[HSE06 ΔSCF on r2SCAN geometries] amorphous InGaZnO4, O atom (neighbours Ga at 1.92 Å (which has 4 O), Zn at 1.98 Å (5 O), In at 2.23 Å (5 O), In at 2.35 Å (5 O); 2.49 Å from the defect) at interstitial H (charge -1; as H on metal; nearest metals In at 1.9 Å, Ga at 2.0 Å, Zn at 2.6 Å, Ga at 3.1 Å and Zn at 3.4 Å) (remark: not checked against measurements; a learned potential made the glass; usually not the lowest form at this charge; without the cell's charged background, about 0.2 eV higher per unit of positive charge): core-level O 1s binding-energy shift (relative to its element's mean in the defect-free film) = -0.47 eV
[r2SCAN ΔSCF] alpha-quartz SiO2, Si vacancy defect neighboring an interstitial H atom, charge -3, atom: O with 1 Si at 1.54 Å, 1.7 Å from the defect (remark: such values missed their lab check; an unsure alignment): core-level O 1s binding-energy shift (relative to the perfect crystal) = -5.90 eV, initial-state part of the O 1s shift (relative to the perfect crystal) = -5.32 eV